DFT results

When an Al atom (bonded to 3 N, and to O of the surface) of intact adsorbed Al(NMe2)3 on hydroxylated α-Al2O3(0001) termination with 15.3 μ-OH/nm² (surface concentration Γ = 0.73 nm⁻²) is calculated with r²SCAN on r²SCAN+rVV10 geometries, the ground-state partial charge on Al from Bader analysis is 2.43 e, the atoms-in-molecules (AIM) charge on Al with the core vacancy present and its charge counted is 2.78 e and the gain in QTAIM electron population of the adsorbate due to the core hole (exaggerates the charge transfer) is 0.18.
We ran DFT-HSE06 on Rh on Ti's site in rutile TiO2 in P42/mnm (charge +2, spin 3/2, about C2 symmetry, nucleus: O with 1 Rh at 1.95 Å and 2 Ti at 1.96 to 1.99 Å, 1.95 Å from the atom with the most spin, mean of 2 alike) (remark: the ground state is unsure) and found that its ¹⁷O A-tensor eigenvalue of smallest magnitude is -2.71 MHz, its ¹⁷O HFC principal value A_ii (second largest in magnitude) is 5.09 MHz, its oxygen-17 hyperfine interaction tensor eigenvalue farthest from zero is -9.11 MHz and its core spin-polarisation contribution to A_iso(¹⁷O) is 4.81 MHz.
We ran r²SCAN-D4//ωB97X-D3(BJ) on the gas-phase protolysis AlF3 + (CH3)3CNH2 → Al((CH3)3CNH)F2 + HF and found that its Δ_rH(298 K) is 78.6 kJ mol⁻¹.
When Ge:Zn (Fd-3m, 3.12 at.% substitutional, N_Zn = 1.4×10²¹ cm⁻³) (periodic arrangement of neutral dopant atoms, undoped bulk r2SCAN cell dimensions, without spin-orbit coupling, E_CBM evaluated at L) is calculated with LAK on r²SCAN geometries (remark: the same calculation in HSE06 missed its lab check), the computed band gap change of the undoped host at the same hole concentration in a jellium background is 0.014 eV, the blue shift of the absorption edge of the undoped host at the same hole concentration in jellium is 1.207 eV, the optical mass of the pristine host at the same hole density with compensating jellium is 0.375 m0 and the unscreened ħω_p (undoped host, same hole concentration in jellium) is 3.17 eV.
When an O atom (bonded to 2 In and 1 Ga; 2.98 Å from the defect) at interstitial H (charge +1; as a hydroxyl; nearest metals In at 2.6 Å, In at 2.6 Å, In at 2.8 Å, Ga at 2.8 Å and Ga at 3.0 Å) in a-InGaO (In:Ga = 2:1) is calculated with LAK on r²SCAN geometries (remark: such values missed their lab check; a learned potential made the glass), the ¹⁷O quadrupolar coupling constant C_Q is 4.15 MHz.
When a near-interface Si vacancy in SiO2/Si0.75Ge0.25(110) with the Si0.75Ge0.25 strained to match Si (8.5 Å deep in Si0.75Ge0.25 from interface 2, site coordinated by 1 Ge and 3 Si) is calculated with DFT-r2SCAN (remark: one site in one model; a nearby site is lower; a lower state of another sort isn't counted; the same calculation in HSE06 missed its lab check), the (0/-1) charge transition level above the VBM of Si0.75Ge0.25 is 0.29 eV.
We ran rev-vdW-DF2//r²SCAN+rVV10 on the reaction O-H* + Al(iBu)3 → O-Al(iBu)2* + isobutane (first ligand exchange) on (101) surface of α-cristobalite SiO2 with 4.9 Q³ silanols per nm² (lateral cell size 1.63 nm²) (remark: r2SCAN+rVV10 missed its lab check on barriers) and found that its energy barrier relative to the adsorbed reactants is 0.49 eV, its ΔE_TS (vs. separated reactants) is -0.77 eV, its reverse energy barrier from the product state before desorption is 1.99 eV and its effective barrier with desorption included (largest climb from any state to a later one along the reaction path) is 0.49 eV.
We ran RPBE//rev-vdW-DF2 on SiH2Cl adsorbed on Si-terminated NbSi2(10-12) precovered with 9.1 Cl per nm² (1.53 nm² cell) (remark: the same calculation in rev-vdW-DF2 missed its lab check on clean surfaces; the surface itself rearranges; the layer rearranges into a higher form than its reference, and a lower one may exist; an adsorbed state may be short-lived; the layer has a lower arrangement that the search missed; the search may have missed a lower arrangement of the layer; may include a further rebuilding of the surface) and found that its formation energy taking SiH4(g), HCl(g) and H2(g) as reference states is 0.32 eV and its change in adsorption energy relative to the clean surface (positive = weaker binding) is 1.35 eV.
We ran optB88-vdW//rev-vdW-DF2 on the reaction Ru(acac)(CO)* → Ru(CO)* + acac* on Al/Ru-terminated RuAl(110) (acac: acetylacetonate) (remark: the same calculation in rev-vdW-DF2 missed its lab check; the saddle has no imaginary mode on a rigid slab) and found that its intrinsic activation energy of the surface step, from the adsorbed reactant is 0.74 eV.
We ran r²SCAN+rVV10 on a surface Ti atom (bonded to 9 Ti, and to 2 Cl of the adsorbate; 0.2 Å above the adsorbate-free surface's top heavy atom) beside reacted HfCl4 (split into Cl2Hf (on Ti) and 2 × Cl (on Ti)) on bare Ti(0001) (coverage 0.84 per nm²) (remark: other products may be lower) and found that its Ti-Ti bond length (min) is 2.85 angstrom, its d_max(Ti–Ti) is 3.11 angstrom and its bond length between surface Ti and adsorbate Cl is 2.55 angstrom.
When a shorted capacitor of polar (Pca21) Hf0.5Zr0.5O2 (001) between Ta-ended TaN(111) electrodes (8 cation planes thick, ordered alloy, rock-salt TaN strained to fit the film, abrupt single-domain model, polarization counted from cubic fluorite, with 1/2 O removed and 1/2 F added for each outermost cation at its top interface, polarized toward the top interface) is calculated with RPBE on r²SCAN+rVV10 geometries (remark: not checked against measurements; an electrode reconstructed), the out-of-plane electric field in the film (negative when opposite to the polarization) is 3.8 MV/cm.
When the etch step (*N)2(*NH)SiF + HF(g) + HF(g) → (*N)2SiF2 + *NH2 + HF(g) (HF breaking the Si-N back bond (to *NH), with a second HF as the proton's relay) on amorphous Si3N4 surface terminated with 4.3 NH2 and 4.3 NH per nm² (site: Si, initial bonds: F 1.61 Å, N 1.70 Å, N 1.78 Å, N 1.82 Å, bond broken: 1.70 Å, cell area: 1.16 nm²) is calculated with RPBE//r²SCAN+rVV10 (remark: r2SCAN+rVV10 missed its lab check on barriers; a higher saddle may lie on the way; its edge-sharing tetrahedra may be unusually reactive; one patch of a glass that a learned potential made; one site of one small amorphous model; the path runs on past a lower adduct; the saddle covers only a later part of the step; the surface is metastable, as it has a lower form), the ΔE_TS vs. isolated reactants is 1.46 eV.
We ran r²SCAN-D4//ωB97X-D3(BJ) on the gas-phase dissociative ionization e⁻ + Zr(OMe)3(OSiMe3) → Zr(OMe)3⁺ + OSiMe3 + 2 e⁻ (remark: not checked against measurements) and found that its 0 K thermochemical limit for the reaction is 11.32 eV.
When ZnTe (F-43m) with Br replacing 1.56% of the Te atoms (2.8×10²⁰ cm⁻³) (periodically arranged neutral dopants, cell fixed to the undoped r2SCAN+rVV10 one) is calculated with DFT-r2SCAN (remark: the same calculation in HSE06 missed its lab check), the SOC-induced change in the optical effective mass (undoped host, rigid-band approximation, same electron concentration) is 1 %.
When In on Si's site next to interstitial Ni in diamond cubic Si in Fd-3m (charge +1) is calculated with DFT-r2SCAN (remark: such values missed their lab check; one k-point can split like atoms by about 0.3 eV; the frozen core may make Si's shifts 10 to 20% too large), the mean initial-state Si 2p binding energy shift of 2 atoms at 2.2 Å from the defect centre, relative to the pristine crystal is 0.36 eV, the Si 2p binding energy shift relative to defect-free bulk in the initial-state approximation (single atom 3.0 Å from the defect centre) is -0.16 eV, the mean initial-state Si 2p binding energy shift of 2 atoms at 3.1 Å from the defect centre, relative to the pristine crystal is 0.41 eV, the Si 2p binding energy shift relative to defect-free bulk in the initial-state approximation (single atom 3.5 Å from the defect centre) is 0.58 eV, the initial-state ΔBE(Si 2p) w.r.t. perfect crystal (one atom at r = 3.6 Å from defect center, 3rd highest value of 3 site types at this r) is -0.08 eV and the initial-state Si 2p core-level binding energy shift relative to the pristine crystal for an atom 3.6 Å from the defect center (2nd highest value among 3 inequivalent site types at that distance) is 0.16 eV.
We ran harmonic transition-state theory on optB88-vdW//rev-vdW-DF2 on the reaction MoO2Br2* → MoOBr2* + O* on Si-terminated tetragonal MoSi2(112) precovered with 12.1 O per nm² (1.24 nm² cell) (remark: the same calculation in rev-vdW-DF2 missed its lab check on clean surfaces' barriers; the layer has a lower arrangement that the search missed; the surface itself rearranges; may include a further rebuilding of the surface; any barrier to entering the layer is left out; only an estimate, as no saddle converged; may be too fast, as any rise to the separated fragments isn't counted) and found that its log10 γ (reaction probability per gas-phase collision with the surface, no blocking by the layer, 300 °C) is 0.0.
When the reaction Hf* + 4 F* + 3 CH3SH(g) → Hf vacancy + HfF(SCH3)3(g) + 3 HF(g) at a top Hf atom (originally bonded to 6 F; already out on the surface, 6.3 Å from its lattice site) on m-HfO2(-111) fluorinated to 18.3 F per nm² (on a reconstructed surface, cell area 1.31 nm²) is calculated with rev-vdW-DF2//r²SCAN+rVV10 (remark: r2SCAN+rVV10 missed its lab check on which materials etch; the surface has many rebuilt forms, and lower ones may exist; the surface is metastable, as it has a lower form), the overall reaction energy, normalized per atom removed is 4.72 eV.
We ran harmonic transition-state theory on r²SCAN+rVV10//rev-vdW-DF2 on the reaction Ru(hfac)2(CO)2* → Ru(hfac)(CO)2* + hfac* on Ru(0001) precovered with 5.0 O per nm² (1.59 nm² cell, hfac: hexafluoroacetylacetonate) (remark: the same calculation in rev-vdW-DF2 missed its lab check on clean surfaces' barriers; the barrier may be too high, as the path starts above the reactants' lowest state; DFT didn't follow the whole path; may be too fast, as any rise to the separated fragments isn't counted) and found that its decadic logarithm of the forward rate coefficient in s⁻¹ at 200 °C is 0.8, its decadic logarithm of the forward rate coefficient in s⁻¹ at 300 °C is 3.0 and its decadic logarithm of the forward rate coefficient in s⁻¹ at 400 °C is 4.6.
We ran DFT-r2SCAN on a single H substituting for one O in amorphous In–Y oxide of composition In:Y = 5:1 (charge state 0, H–In bonds 2.09 and 2.10 Å, H–Y bond 2.38 Å, shortest H–O distance 2.54 Å) (remark: a learned potential made the glass) and found that its QTAIM charge of H is -0.56 e.
We ran PBEsol ΔSCF on r²SCAN geometries on a barium–sulfur defect pair (Ba_Hf–S_O) in monoclinic HfO2 (charge +2, on the O site with 3 Hf at 2.04 to 2.14 Å, atom: O with 1 S at 1.65 Å, 2 Hf at 2.13 to 2.31 Å and 1 Ba at 2.57 Å, 1.6 Å from the defect) (remark: such values missed their lab check) and found that its oxygen 1s core-electron binding energy minus its value at the same site in the defect-free lattice is 2.12 eV and its O 1s binding energy minus its site-averaged value in the defect-free lattice is 1.88 eV.
We ran DFT-HSE06 on an arsenic–hydrogen defect pair (As_Si–H_i) in 4H-CSi in P6_3mc, no. 186 (at the h site of Si, total magnetic moment 0 μ_B for q = +2 and 1 μ_B for q = +1, metastable configuration for q = +1) (remark: one charge is never the lowest (negative U); the pair isn't bound at some charges; from an extrapolated curve; such values missed their lab check) and found that its Franck–Condon relaxation energy in charge state +1 after a vertical transition from charge state +2 is 1.35 eV.
We ran r²SCAN+rVV10 on a bilayer of GaSe-type GaInTe2 (Te-In-Ga-Te from the bottom) on GaSe-type GaInTe2 (Te-Ga-In-Te from the bottom) in AbbA AccA stacking (sites labeled bottom to top, uppercase for anions and lowercase for cations) (remark: not checked against measurements) and found that its relative stacking energy (reference: AbbA BaaB) is 87.01 meV per unit cell and its distance from the top atomic plane of the lower layer to the bottom atomic plane of the upper layer is 4.220 angstrom.
We ran rev-vdW-DF2 on Ir(hfac)(CO)2 adsorbed on Ir(211) precovered with 5.5 O per nm² (1.82 nm² cell, hfac: hexafluoroacetylacetonate) (remark: the layer rearranges into a higher form than its reference, and a lower one may exist; the search may have missed a lower arrangement of the layer) and found that its Ir–O bond length in the adsorbate is 2.10 angstrom and its longest C-F bond length in the adsorbate is 1.37 angstrom.
When an osmium atom occupying a gallium lattice site (Os_Ga) in GaP (N↑ − N↓ equivalent to 2 μB at q = -1 and 3 μB at q = -2) is calculated with DD-r²SCAN + one-dimensional multiphonon theory with HSE06 coupling (remark: the spin is unsure; such values missed their lab check badly, and real capture can be far faster), the σ_n (direct multiphonon, 300 K, q = -1) is 9.5e-18 cm².
When a Ga vacancy near the SiO2/GaN(1-100) interface (interface 2, 4.3 Å into GaN, 4×N coordination) is calculated with TASK (remark: one site in one model; shallow levels aren't counted; the defect moves or rebonds away from this site), the stable defect charge at E_F − E_V = 0, with E_V that of GaN is 3 e and the stable charge state at the CBM of GaN is -3 e.
When a surface W atom (bonded to 10 W, and to O and Si of the adsorbate; 0.1 Å above the adsorbate-free surface's top heavy atom) beside intact adsorbed Si(OEt)4 on bare W(110) (coverage 0.88 per nm²) is calculated with r²SCAN on r²SCAN+rVV10 geometries (remark: partly dissociated, with a bond stretched by over 18%; at best metastable, as a reacted form is lower), the ground-state partial charge on W from Bader analysis is 0.14 e and the atoms-in-molecules (AIM) charge on W with the core vacancy present and its charge counted is -0.46 e.
When the [Ag(C2H3N3)2]⁺ cation in water (linear, singlet, ligand bound by 2 ring N, protonated at ring N ×2; ligand, in any protonation state: 1,2,4-triazole) is calculated with ωB97M-V/SMD//B3LYP-D4 with 12 explicit outer waters, the intrinsic atomic orbital charge summed over the explicit outer waters is 0.03 e.
We ran RPBE at r²SCAN's lattice on a boron–gallium defect pair (B_Mg–Ga_Mg) in MgO (charge 0, Cs symmetry, local vibrational mode: the highest of 3, an asymmetric O-B-O stretch) (remark: its lab check passed, but had no case like this) and found that its harmonic vibrational wavenumber is 1247 cm⁻¹.
We ran LAK on r²SCAN geometries on an In atom (with a share of the trapped electrons; neighbours O at 2.16, 2.19, 2.25 and 2.35 Å; nearest metal Zn at 2.81 Å; 1.76 Å from the defect) at an O vacancy (charge 0; the missing O was bonded to 2 In and 2 Zn; nearest metals Zn at 1.4 Å, In at 1.8 Å, Zn at 1.9 Å, In at 2.5 Å and In at 3.5 Å) in amorphous In-Ga-Zn-O (In:Ga:Zn = 2:1:3) (remark: such values missed their lab check, which had only other elements; a learned potential made the glass) and found that its C_Q (e²qQ/h) of ¹¹⁵In is -143 MHz and its electric field gradient asymmetry parameter is 0.39.
We ran LAK on r²SCAN geometries on an O atom (bonded to 1 In and 2 Ga; 2.31 Å from the defect) at an O vacancy holding two H (charge 0; as two H on metals; the missing O was bonded to 1 In and 2 Ga; nearest metals Ga at 2.0 Å, In at 2.0 Å, Ga at 2.4 Å, Ga at 3.0 Å and Ga at 3.2 Å) in a-InGaO (In:Ga = 1:5) (remark: such values missed their lab check; a learned potential made the glass) and found that its ¹⁷O quadrupolar coupling constant C_Q is 4.80 MHz.
We ran r²SCAN (VASP) on O_Ge at the ISF on the (111) plane in Ge in Fd-3m, no. 227 (net charge 0, measured from its energy on the bulk site) (remark: not checked against measurements) and found that its segregation energy in a hexagonally stacked layer 0.4 Å from the fault centre is -0.135 eV, its segregation energy in a hexagonally stacked layer 2.9 Å from the fault centre is -0.023 eV, its E_site at d = 3.7 Å from the fault center (cubic layer) is -0.085 eV and its E_site at d = 10.3 Å from the fault center (cubic layer) is -0.001 eV.
We ran PBEsol ΔSCF on r²SCAN+rVV10 geometries on a Ru atom (in C9H9O3Ru; bonded to 7 C, and to Pt of the surface) of the adsorbed product of the step Ru(dmbd)(CO)3 → C9H9O3Ru* + H* (Ru(dmbd)(CO)3 dissociates at a C-H bond of one of the diene's methyls; dmbd = 2,3-dimethylbutadiene) on Pt(111) slab with a p(2×2) array of O adatoms in threefold fcc positions (¼ monolayer) (surface concentration Γ = 0.94 nm⁻²) (remark: its lab check passed, but had no case like this; the program warned about the relaxation's electronic state; its calibration, in a metal, may not carry over; the product may have lower forms; less sure for a transition metal in a compound) and found that its BE(Ru 3d5/2) relative to the Fermi edge with single-line experimental calibration is 280.41 eV.